Computed values

* rhombohedral ordered CdS0.5Se0.5 [No. 160], (11-20) surface plane, slab thickness = 4.2 Å: HSE06@PBE computed Eg^dir 2.844 eV
* cotunnite-type CaH2 [No. 62], (010) surface plane, slab thickness = 5.3 Å: PBE0@PBE computed Eg^dir 4.829 eV
* rhombohedral ordered AlP0.5As0.5 [No. 160], (11-20) surface plane, slab thickness = 3.9 Å: HSE06@PBE computed Eg^dir 2.980 eV
* hexagonal GeO2, (0001) surface plane, slab thickness = 9.5 Å: HSE06@PBE computed Eg^dir 5.463 eV; vs experimental value: bulk GeO2 (hexagonal, quartz type, P3121): band gap 6.6 eV